DFT results

Ni8Al(0 0 1) surface (I4/mmm), 3.5 Å film by PBEsol+SOC -> E_surf 2.54 J m-2